Calculated properties

## Ca₂AlGeAs (P1̄, no. 2), Si substitutional on As, 1 of 6 replaced
HSE06 results
theoretical gap between filled and empty levels: 0.000 eV